DFT results

With vdW-DF2, we obtain for GaCl3 on the bare copper (111) surface (coverage 1.14 per nm², reacted: split into GaCl (on Cu) and 2 × Cl (on Cu), 2 Ga-Cl bonds opened) (remark: the same calculation in r2SCAN+rVV10 missed its lab check; counts from the monomer, though the vapour can be largely dimers) a reaction energy for chemisorption from the gas, with reaction at the surface (negative = exothermic) of -1.40 eV.

With r2SCAN with HSE06 band edges, we obtain for molybdenum in an interstitial position (Mo_{i}) in cubic AlP (remark: a lower state may be missing; such peaks were too low in GaN) a PL peak position for radiative hole capture by the 0 charge state of 1.04 eV.